First-principles data

According to DFT-r2SCAN, Si substituting for Sn in PtPd9Sn2 (P4/mmm) (1 in 8) has a DOS near E_F (about ±0.4 eV) of 0.834 states/eV per atom.
At the mBEEF level, the MgSc2B6(10-10) surface (#191) (18.6 Å film) shows an electron work function of 3.9 eV.
At the DFT-r2SCAN level, the RuCoNi(010) surface (#25) (5.3 Å film) shows a DOS near E_F (about ±0.2 eV) of 1.374 states/eV per atom, a spin polarization P close to the Fermi level of -22.81 % and a maximum site-projected spin moment of 1.988 Bohr magnetons.
According to DD-r2SCANH, a neutral As interstitial in BaVAsO6 (P312) (27-atom cell) has a computed largest E_g near the Fermi energy of 3.461 eV, a computed HOMO-LUMO energy gap ΔE_HL of 3.461 eV, a M_tot per cell of 3 Bohr magnetons and a maximum site-projected spin moment of 0.843 Bohr magnetons.
Experimentally, Ag (Fm-3m) has a mean surface energy of 1.14 J/m² (crystal-vapor). At the PBEsol+D3(BJ) level, the (311) surface of Ag (Fm-3m) (9.8 Å film) (remark: doubtful: it includes the strain energy of another functional's geometry) shows a surface energy σ of 1.8 J/m2.
In experiments on NiSi (Pnma), the work function is 4.7 eV. At the DFT-PBEsol level, the orthorhombic nickel monosilicide(001) surface (#62) (11.0 Å film) shows an electron work function of 4.5 eV.
According to AM05, the point defect Mo_V in Ta5VSn2 (#115) (1 in 4) (remark: doubtful: it includes the strain energy of another functional's geometry) has an energy of substitution of -0.3 eV.
According to DFT-r2SCAN, the point defect Cs_Rb in Rb2VCl4Br2 (#139) (1 in 8) (remark: doubtful: the cells may be in different spin or electronic states, so their differences needn't come from the stated change) has an energy of substitution of -0.7 eV.
According to PBEsol+DMFT, the DyRuAsO(100) surface (#129) (4.0 Å film) has a largest lasting magnetic moment of any d shell in the paramagnetic regime of 0.167 Bohr magnetons and a highest instantaneous on-site magnetic moment of the d electrons of 1.512 Bohr magnetons.
According to DFT-r2SCAN, the point defect Vac_Ta^0 (next to 12 Ta and 2 W) in Ta5W (#65) (24-atom cell) has a DOS near E_F (about ±0.4 eV) of 1.036 states/eV per atom.
According to DFT-HSE06, the LaSc5Zn4(101) surface (#123) (6.5 Å film) has a DOS near E_F (about ±0.2 eV) of 0.771 states/eV per atom.
At the DFT-r2SCAN level, the point defect Vac_Si^0 in Sc2AlSi2 (#71) (40-atom cell) shows a mean radial displacement of the defect's first coordination shell (positive outward) of -0.097 angstrom and a maximum host-atom displacement Δr_max of 0.190 angstrom.